First-principles data

Formula; Symmetry; Case; Method; Remark; Result
(110)-oriented TiTaMo3 surface; No. 42; d_slab = 10.4 Å; vdW-DF; doubtful: it includes the strain energy of another functional's geometry; surface energy per unit area 2.69 J/m2
Hf2Zr2VS10; No. 156; sulfur-site arsenic (site 2 of 10), 1 out of 30; HSE06+D3(BJ); doubtful: the moment doesn't fit the electron count, so bands are partly filled on this k-mesh; "theoretical widest gap in the density of states around EF 0.284 eV; theoretical highest occupied to lowest unoccupied eigenvalue gap 0.000 eV; net spin magnetization integrated over the cell 3 μ_B; largest local magnetic moment (spin contribution) 1.520 μ_B"